DFT results

monoclinic Be₂ZnTe₃ [Cc] was studied in HSEsol, where its formation enthalpy equals -0.5 eV per atom. Sc4S3 [Cmmm] was studied in r²SCAN, where its defect-free London length λL calculated with r2SCAN, including the spin-orbit correction if any equals 79 nm, its ξ_clean (r²SCAN, incl. spin-orbit coupling correction, if any) equals 2573 nm, its λ⟨ω²⟩ (r2SCAN, with any SOC correction) equals 220 meV², its Allen-Dynes logarithmic average frequency ωln (r2SCAN, any SOC correction included) equals 20.9 meV and its thermodynamic critical magnetic field at 0 K equals 1 mT. SrCaTi2Ge2O10 [P21] was studied in r2SCAN+rVV10, where its theoretical band-gap energy equals 3.3 eV. Within r²SCAN, orthorhombic FeTmH₄ [Cmcm] (remark: 4f moments left out) is found to have a magnetic moment of 0.2 μB/atom. Within phonons alone in r2SCAN, at 300 K, Ti3C2N [Immm] is found to have a r2SCAN electron mean free path at 300 K, including any spin-orbit correction of 9.1 nm and an electron-phonon resistivity ρe-ph at T = 300 K of 13.25 micro-ohm cm. trigonal Bi₃TeS₂ [P3̄m1] was studied in r2SCAN+D4, where its ρ_calc equals 7.52 g/cc, its formation energy with respect to competing phases equals 25 meV/atom and its DOS(EF) equals 0.07 per eV per atom. orthorhombic RhCaSr₂ [Cmcm] was studied in anisotropic Eliashberg theory in r2SCAN, where its anisotropic Eliashberg Tc with the r2SCAN functional (incl. SOC correction, if any) equals 0.0 K. Within HSE06, orthorhombic WLa₃O₇ [Cmcm] is found to have a cell volume per atom of 15 Å³/atom. Within Boltzmann equation in r2SCAN, with S's mass set to 79, GeS2 [Fdd2] (temperature: 300, mass of: S, mass: 79.0) is found to have a r2SCAN Boltzmann-transport lattice thermal conductivity κ_lat at 300 K, averaged over x, y and z, with the mass of one element artificially changed of 0.74 W/mK, a largest eigenvalue of κ_lat (r2SCAN, phonon BTE, T = 300 K, one element's mass altered) of 1.00 W/mK, a lattice thermal conductivity along the least conductive direction at 300 K (BTE, r2SCAN, one element's atomic mass modified) of 0.45 W/mK, a ratio of maximum to minimum directional lattice thermal conductivity at 300 K from the Boltzmann transport equation with r2SCAN and an altered atomic mass for one element of 2.23, a direction-averaged κL at 300 K without isotope scattering (r2SCAN phonon BTE, modified atomic mass for one element) of 0.75 W/mK and an average phonon linewidth-to-frequency ratio at 300 K from the r2SCAN Boltzmann transport equation with the mass of one element modified of 2.90 %. orthorhombic barium nitridoborate [P2₁2₁2₁] (wavelength: 355, thickness: 2000, diameter: 50, bias: 3, gap: HSE06, bands: semilocal, hole mobility: 3) was studied in HSE06, with r2SCAN's spin-orbit correction (remark: with an input set by hand), where its theoretical photodiode Eg equals 3.56 eV. Within r2SCAN+rVV10, orthorhombic GaCdSbTe [Pmn2₁] is found to have a bulk modulus of 48 GPa. The (130) surface of Rh3Te2 [Cmcm] was studied in r2SCAN+rVV10, where its workfunction equals 4.6 eV. triclinic ThK₄O₄ [P1̄] was studied in r²SCAN, where its formation enthalpy equals -2.2 eV per atom. alpha-bismuth sesquioxide [P2₁/c] (element: O, site: O2) was studied in BSE on r2SCAN, where its BSE core-exciton binding energy of the first O K-edge peak equals -0.3 eV and its O K-edge linear dichroism equals 1.74 Mb. MgAu2 [I4/mmm] was studied in r2SCAN+rVV10, where its current spin polarization P (majority minus minority) equals 0.00 %, its RMS Fermi velocity vF,rms equals 12.45 10⁵ m/s, its lowest intraband plasma frequency over all polarization directions equals 7.90 eV, its ρλ product equals 9.3 10⁻¹⁶ Ω m², its ρλ along the best axis equals 8.2 10⁻¹⁶ Ω m² and its resistivity–mean free path product along the least favorable axis equals 9.9 10⁻¹⁶ Ω m². Within r²SCAN, orthorhombic Ga₈Ir₃Tb₃ [Immm] is found to have a formation enthalpy of -0.8 eV per atom.